{"formula": "monoclinic C10H10N2O6", "sg": "P2_1/c", "xc": "r2SCAN+rVV10 shifted to the HSE06 gap", "index of refraction at 589 nm for light polarized perpendicular to the ab-plane": 1.59, "refractive index along the b axis at 589 nm": 1.74, "refractive index for 589 nm light polarised parallel to the a-axis": 2.32}
{"formula": "Au3Sb2", "sg": "Ibam", "xc": "r²SCAN", "ħω_p [eV]": 5.83, "rms electron group velocity at EF [×10⁵ m/s]": 8.39, "product of electrical resistivity ρ and carrier mean free path λ [×10⁻¹⁶ Ω m²]": 12.8, "smallest intraband plasma frequency [eV]": 4.76, "plasma frequency along the direction where it is highest [eV]": 6.92, "resistivity scaling figure of merit ρλ for the best axis [×10⁻¹⁶ Ω m²]": 9.47}
{"formula": "triclinic C12H16N2O12", "sg": "P-1", "xc": "r2SCAN+rVV10", "elastic constant C24 [GPa]": -6.5, "elastic constant C25 [GPa]": 3.3, "elastic constant C26 [GPa]": 4.0, "elastic constant C34 [GPa]": 9.1, "elastic constant C35 [GPa]": 19.7, "elastic constant C36 [GPa]": 5.9}
{"formula": "tetragonal HfPd2Zn3", "sg": "P4mm", "xc": "r²SCAN", "formation enthalpy [eV/atom]": -0.4}
{"formula": "trigonal Co2Si3", "sg": "P-3m1", "xc": "r²SCAN", "formation enthalpy [eV/atom]": -0.4}
{"formula": "TaNb14W", "sg": "Cmmm", "xc": "r²SCAN", "hyperbolic window width [eV]": 0.00, "average interband dielectric loss factor ε″ over the 800–2500 nm band": 13}
{"formula": "orthorhombic Fr3PaSe4", "sg": "Cmmm", "xc": "r2SCAN+rVV10", "average Bader volume of Fr [Å3]": 45.6, "average Bader volume of Pa [Å3]": 21.1, "average Bader volume of Se [Å3]": 40.5}
{"formula": "orthorhombic MgTi2Pt3", "sg": "Cmmm", "xc": "r²SCAN", "closest Ti–Pt contact distance [Å]": 2.71, "closest Mg–Pt contact distance [Å]": 2.74}
{"formula": "CoVO3", "sg": "P-1", "xc": "r2SCAN+U", "mean Co spin moment together with the spin it induces in its surroundings [Bohr magnetons]": 3, "mean V spin moment together with the spin it induces in its surroundings [Bohr magnetons]": 1}
{"formula": "Co2TiGa", "sg": "P4/mmm", "xc": "r²SCAN", "saturation magnetisation μ_0M_s [T]": 0.24, "P(EF) [%]": 96, "experiment": "Co2TiGa (Fm-3m): saturation moment per atom = 0.188 μB (at 4.2 or 5 K)"}
{"formula": "rhombohedral Y3HfRu4", "sg": "R-3m", "xc": "r²SCAN", "color coordinate L*": 73, "CIELAB a*": 1, "CIELAB b*": 9, "C* (CIELAB color)": 9}
{"formula": "YCu4Ag", "sg": "F-43m", "xc": "r²SCAN", "ε1 at 633 nm": -3.4, "imaginary relative permittivity (2nk) at 633 nm": 21}